Formula, Symmetry, Case, Functional, Remark, Formation energy [eV]
HfPtNiZn, F-43m, "neutral antisite Pt on the Hf sublattice, 32-atom cell, from the pure elements", BEEF-vdW, doubtful: it includes the strain energy of another functional's geometry, 1.4
V5RuSi2, P-4m2, "neutral Ru vacancy defect, 32-atom cell, from the pure elements", HSE06, doubtful: it includes the strain energy of another functional's geometry, 4.4
PtAuBi2, R-3m, "neutral Bi vacancy defect, 28-atom cell, from the pure elements", r²SCAN, -, 1.4
U2PtC2, I4/mmm, "neutral B interstitial, 25-atom cell, from the pure elements", PBEsol, -, 1.4
MgPb5S2Se4, P-1, "neutral Se vacancy defect (next to 6 Pb), 36-atom cell, from the pure elements", PBEsol, doubtful, 2.0
Ba2GeTe5, Cm, "neutral Ge vacancy defect, 32-atom cell, from the pure elements", vdW-DF, doubtful: it includes the strain energy of another functional's geometry, 0.0
2H-NbTe2, -, "neutral antisite Te on the Nb sublattice, 24-atom cell, Te-rich", HSE06+D3(BJ), doubtful: it includes the strain energy of another functional's geometry, 0.8
Pt5S5Se3Te2, P3m1, "neutral antisite Se on the Te sublattice (site 2 of 2), 45-atom cell, from the pure elements", LDA, doubtful: it includes the strain energy of another functional's geometry, -0.2
TaW3MoN5, P3m1, "neutral antisite Mo on the W sublattice (site 1 of 3), 40-atom cell, from the pure elements", r²SCAN, -, -0.5
Zr3Ir2RhAl3, P31m, "neutral Ir vacancy, 27-atom cell, from the pure elements", PBEsol, -, 2.7
Ti3Si5C8, Pm, "neutral Ti vacancy defect (site 1 of 3), 32-atom cell, from the pure elements", r2SCAN+D3(BJ)-ATM, -, 4.0
Ag4Al3, Immm, "neutral Ag vacancy defect (next to 6 Ag and 6 Al), 35-atom cell, Ag-rich", HSE06, doubtful: it includes the strain energy of another functional's geometry, 0.8
YMnCo4, F-43m, "neutral antisite Y on the Mn sublattice, 24-atom cell, from the pure elements", PBEsol, -, -0.8
YCoBN, P4/nmm, "neutral Y vacancy defect, 32-atom cell, from the pure elements", HSE06, doubtful: it includes the strain energy of another functional's geometry, 6.1
Ti2Pt2Pd, P4/mbm, "neutral Ti vacancy defect, 30-atom cell, from the pure elements", HSE06, doubtful: it includes the strain energy of another functional's geometry, 3.4
YRhPt2, P4/mmm, "neutral Pt vacancy defect, 32-atom cell, from the pure elements", r2SCAN+SOC, doubtful: it includes the strain energy of another functional's geometry, 2.0
URhGa, P-62m, "neutral Rh vacancy (next to 3 Ga and 6 U), 27-atom cell, from the pure elements", SevenNet-0 (machine-learned potential), doubtful, 0.7
Cs2CaCd2S4, C2/m, "neutral Cd vacancy defect, 36-atom cell, from the pure elements", PBEsol, doubtful: it relaxed to a cell whose proportions differ from the given one's by over 8%, 3.5
Na2NiVF7, Imma, "neutral vanadium vacancy defect, 44-atom cell, from the pure elements", r²SCAN, not the ground state; doubtful: two programs disagree under PBEsol, 9.0
Y2Ru3Cu, R-3m, "neutral antisite Cu on the Ru sublattice, 24-atom cell, from the pure elements", PET-OMat-S (machine-learned potential), -, 0.0
SrAg2Zn, R-3m, "neutral C interstitial, 32-atom cell, from the pure elements", PBEsol, doubtful, 2.9
RuGaF6, R-3, "neutral Cu interstitial, 32-atom cell, from the pure elements", SevenNet-l3i5 (machine-learned potential), -, 1.6
RaPtBiO6, P312, "neutral Pt interstitial, 27-atom cell, from the pure elements", N12, doubtful: it includes the strain energy of another functional's geometry, 2.8
Ti3NbRu4, P4/mmm, "neutral Ti vacancy defect (site 1 of 2), 32-atom cell, from the pure elements", PET-OMat-S (machine-learned potential), -, 3.3
Mg2Pt6B, Fm-3m, "neutral Mg vacancy, 36-atom cell, from the pure elements", r²SCAN, -, 3.6
AuCuInSn3, P3m1, "neutral Au vacancy defect (next to 1 Au, 1 Cu and 6 Sn), 36-atom cell, from the pure elements", PBEsol, -, 0.7
CoCu6Al, P4/mmm, "neutral Co vacancy defect, 32-atom cell, from the pure elements", r²SCAN, -, 1.0
Zr2TiS6, P-3m1, "neutral S vacancy defect (site 1 of 3), 36-atom cell, from the pure elements", LDA, doubtful: it includes the strain energy of another functional's geometry, 2.3
TaV2Fe3, P4/mmm, "neutral Ta vacancy defect, 24-atom cell, from the pure elements", PET-OMat-S (machine-learned potential), -, 2.9
ScRuFe2C, P4/mmm, "neutral Ru-on-Fe antisite, 30-atom cell, from the pure elements", r²SCAN, -, -0.6
SnMoSe4, Cm, "neutral Sn vacancy defect, 36-atom cell, from the pure elements", rVV10, -, 1.3
Ca2ScPd3As4, P-4m2, "neutral Pd vacancy defect (8-fold site), 40-atom cell, from the pure elements", PBEsol, -, 1.6